Computed values

Crystal, Space group, System, Method, Result
Ga2IrLaRu, I-4m2, -, PET-OMat-S (machine-learned potential), volume 19.2 Å³/atom
Pb7Pd5, I4mm, using the Pd5Sn7 cell parameters, DFT-PBEsol, theoretical band gap 0.00 eV
Mg2SeTe2Zn, I-4m2, -, DFT-PBEsol, theoretical smallest direct gap 1.490 eV
GaPbIO6, P312, -, DFT (r2SCAN), hole mass (harmonic mean over directions) 0.651 m_e